DFT results

According to r²SCAN+SOC, Pd₅Sn₇ (No. 107) (-3% uniaxial strain along [100]) has a density of states within about 0.4 eV of the Fermi level of 0.348 states/eV per atom.

At the PET-OMAD-S (machine-learned potential) level, Ba2BiSbO6 (R-3) (-2% biaxial strain in the (0001) plane) shows an energy relative to the unstrained cell of 7.943 meV/atom and a mean in-plane stress, positive in tension of -3.999 GPa.